compound & space group & theory & remark & result \\
\hline
Ir4La3P4 & Immm, orthorhombic & r²SCAN & metallic, and in good metals electrons carry most of the heat & bulk over shear modulus 1.91; longitudinal sound speed 4.92 km/s; transverse sound speed 2.73 km/s; mean sound speed 3.04 km/s; Debye temperature 341 K; minimum lattice thermal conductivity 0.82 W/(m K) \\
Ti4Zn5 & I4/mmm, tetragonal & r²SCAN & - & nearest neighbours (Ti–Zn) 2.76 Å \\